{"formula": "PbSi2N4", "sg": "Cc", "xc": "DFT (PBE)", "mean Pb–neighbor distance (4 nearest neighbors) [Å]": 2.101}
{"formula": "PbSi3C3Sn", "sg": "Pm", "xc": "DFT (r2SCAN)", "mean Pb–neighbor distance (4 nearest neighbors) [Å]": 2.938}